First-principles data

Q: What does r2SCAN+rVV10 give for Ba3PtS2 in Immm, #71?
A: The gap slope with pressure is -21.1 meV/GPa, the computed gap slope with log volume is 0.95 eV, the computed least direct gap slope with log volume is 0.95 eV and the hydrostatic bulk modulus is 45.0 GPa.

Q: What does r2SCAN+rVV10 give for C9H11NO3S in P2_1/m, #11?
A: The electron density of states mass is 12 m_e, the effective density of conduction states at 300 K is 1e+21 per cm³, the distance to the next conduction band is 0.00 eV, the hole mass is 21 m_e, the hole density of states mass is 13 m_e and the effective density of valence states at 300 K is 1.1e+21 per cm³.

Task: estimate the r2SCAN+SOC result for BaTeSe2 in P2/m.
Answer: valence spin splitting 0.00 meV, valence spin splitting coefficient α 0.00 eV Å, conduction spin splitting 0.00 meV and conduction spin splitting coefficient α 0.00 eV Å

Task: estimate the DFT-r2SCAN result for CaLa3Ni8 in R3m, #160.
Answer: bulk modulus 108 GPa